First-principles data

Si dangling bond with two Si and one O back bonds near the Si(001)/Al2O3 interface (0.6 Å into the Si from interface 2, the lower (001) face of Si against Al2O3, total charge 0, reaction: Si-F + H2O → Si-OH + HF) was studied in RPBE (remark: one path at one site in one model; an end point may not be fully relaxed; the path dips below its end; not checked against measurements), where its final-state energy minus the summed energies of the separate neutral passivated site and gas-phase H2O molecule equals 1.25 eV.
Within r2SCAN+rVV10, Si dangling bond with two Si and one O back bonds near the Si(001)/HfO2 interface (0.6 Å into the Si from interface 2, the lower (001) face of Si against HfO2, total charge 0, reaction: among the atoms of Si-F + H2O, a step that breaks Si-F, Hf-O, O-Hf, Hf-O and O-H and forms Si-O, O-Hf, O-H, Hf-F and Hf-O) (remark: one path at one site in one model; an end point may not be fully relaxed; the products have a lower arrangement; not checked against measurements) is found to have a final-state energy minus the summed energies of the separate neutral passivated site and gas-phase H2O molecule of 0.11 eV.